DFT results

- α-AlF3(01-12) with one added AlF3 unit, ligand transfer F* + B(CH3)3 → CH3* + BF(CH3)2, which hands CH3 to the added Al atom (originally bonded to 5 F), 1.92 nm² cell: r2SCAN+rVV10 (remark: the product has a lower form) r(C–Al) for the newly formed bond, product 1.91 Å